Calculated properties

Q: What does r2SCAN meta-GGA give for Y<sub>6</sub>GeC<sub>2</sub>Se<sub>3</sub> (space group No. 12)?
A: The rigidity modulus is 61.0 GPa, the elastic modulus (E) is 149 GPa, the Poisson's ratio is 0.22, the ρ<sub>calc</sub> is 5.49 g/cm^3, the bulk modulus is 88.3 GPa and the universal anisotropy index A^U is 0.26.

Q: What does r2SCAN+rVV10 give for La<sub>4</sub>AsTe<sub>2</sub>Se (space group No. 10)?
A: The rigidity modulus is 34.9 GPa, the elastic modulus (E) is 89.0 GPa, the Poisson's ratio is 0.27, the ρ<sub>calc</sub> is 6.41 g/cm^3, the bulk modulus is 65.6 GPa and the universal anisotropy index A^U is 2.2.

Task: estimate the r2SCAN meta-GGA result for CaAuAl (space group P4/nmm).
Answer: rigidity modulus 31.0 GPa, elastic modulus (E) 80.4 GPa, Poisson's ratio 0.30, ρ<sub>calc</sub> 6.60 g/cm^3, bulk modulus 65.5 GPa and universal anisotropy index A^U 0.34

Task: estimate the r2SCAN meta-GGA result for Ca4Rh2Zn3 (space group C2/m).
Answer: rigidity modulus 21.5 GPa, elastic modulus (E) 55.7 GPa, Poisson's ratio 0.29, ρ<sub>calc</sub> 4.46 g/cm^3, bulk modulus 43.7 GPa and universal anisotropy index A^U 0.69

Q: What does r2SCAN+rVV10 give for La2SbSe (space group R-3m)?
A: The rigidity modulus is 36.0 GPa, the elastic modulus (E) is 91.3 GPa, the Poisson's ratio is 0.27, the ρ<sub>calc</sub> is 6.33 g/cm^3, the bulk modulus is 65.2 GPa and the universal anisotropy index A^U is 1.9.

Task: estimate the r2SCAN meta-GGA result for SnGa<sub>4</sub>Pd<sub>3</sub>La<sub>2</sub> (space group No. 115).
Answer: rigidity modulus 28.6 GPa, elastic modulus (E) 78.3 GPa, Poisson's ratio 0.37, ρ<sub>calc</sub> 8.08 g/cm^3, bulk modulus 97.9 GPa and universal anisotropy index A^U 0.49

Measurements on SnCoNb (F-43m) find a density of 8.54 g/cm³ (MgAgAs type, X-ray density).
Task: estimate the r2SCAN meta-GGA result for SnCoNb half-Heusler.
Answer: rigidity modulus 85.6 GPa, elastic modulus (E) 220 GPa, Poisson's ratio 0.28, ρ<sub>calc</sub> 8.62 g/cm^3, bulk modulus 169 GPa and universal anisotropy index A^U 0.24

Q: What does r2SCAN meta-GGA give for Dy6Co2Al (space group Immm)?
A: The rigidity modulus is 30.0 GPa, the elastic modulus (E) is 76.2 GPa, the Poisson's ratio is 0.27, the ρ<sub>calc</sub> is 8.55 g/cm^3, the bulk modulus is 54.6 GPa and the universal anisotropy index A^U is 0.05.

Task: estimate the r2SCAN meta-GGA result for Hf3Ru4In (space group R-3m).
Answer: rigidity modulus 97.5 GPa, elastic modulus (E) 252 GPa, Poisson's ratio 0.29, ρ<sub>calc</sub> 13.1 g/cm^3, bulk modulus 205 GPa and universal anisotropy index A^U 0.06

Task: estimate the r2SCAN meta-GGA result for Ga<sub>4</sub>Pd<sub>3</sub>RhSr<sub>2</sub> (space group No. 115).
Answer: rigidity modulus 29.1 GPa, elastic modulus (E) 79.0 GPa, Poisson's ratio 0.36, ρ<sub>calc</sub> 7.43 g/cm^3, bulk modulus 91.9 GPa and universal anisotropy index A^U 0.38

Task: estimate the r2SCAN meta-GGA result for Mn2CoPd (space group P4/mmm).
Answer: rigidity modulus 82.9 GPa, elastic modulus (E) 211 GPa, Poisson's ratio 0.28, ρ<sub>calc</sub> 8.54 g/cm^3, bulk modulus 157 GPa and universal anisotropy index A^U 0.53

Q: What does r2SCAN meta-GGA give for Cu<sub>4</sub>PtTa (space group No. 216)?
A: The rigidity modulus is 98.9 GPa, the elastic modulus (E) is 258 GPa, the Poisson's ratio is 0.30, the ρ<sub>calc</sub> is 13.7 g/cm^3, the bulk modulus is 220 GPa and the universal anisotropy index A^U is 0.00.

Q: What does r2SCAN meta-GGA give for Ir<sub>5</sub>HfSc<sub>4</sub> (space group No. 123)?
A: The rigidity modulus is 80.9 GPa, the elastic modulus (E) is 211 GPa, the Poisson's ratio is 0.31, the ρ<sub>calc</sub> is 13 g/cm^3, the bulk modulus is 182 GPa and the universal anisotropy index A^U is 0.16.

Task: estimate the r2SCAN meta-GGA result for SnTi<sub>4</sub>S<sub>8</sub> (space group No. 166).
Answer: rigidity modulus 33.9 GPa, elastic modulus (E) 80.0 GPa, Poisson's ratio 0.18, ρ<sub>calc</sub> 3.39 g/cm^3, bulk modulus 38.6 GPa and universal anisotropy index A^U 1.2

Task: estimate the r2SCAN meta-GGA result for CuCoLa<sub>4</sub> (space group No. 11).
Answer: rigidity modulus 13.0 GPa, elastic modulus (E) 34.5 GPa, Poisson's ratio 0.33, ρ<sub>calc</sub> 6.55 g/cm^3, bulk modulus 31.4 GPa and universal anisotropy index A^U 0.51

Q: What does r2SCAN meta-GGA give for Sn<sub>3</sub>RhLa<sub>3</sub> (space group No. 12)?
A: The rigidity modulus is 27.4 GPa, the elastic modulus (E) is 72.4 GPa, the Poisson's ratio is 0.32, the ρ<sub>calc</sub> is 7.24 g/cm^3, the bulk modulus is 67.5 GPa and the universal anisotropy index A^U is 0.38.